* huanzalaite (WMgO₄): DFT-PBEsol G_Hill 66.36 GPa, E_Hill 172.7 GPa, isotropic Poisson ratio (VRH) 0.301, aggregate compressional wave velocity V_P 5.824 km s⁻¹, v_t (polycrystal) 3.107 km s⁻¹
* Sc₃As₂S (Immm): DFT (LDA) (remark: without LO-TO splitting) top zone-centre optical mode 304 cm^-1